Simulation summary

At the PBEsol level, monoclinic La₂PtSi [No. 11] shows an average distance from La to its 7 nearest neighbors of 3.159 Å.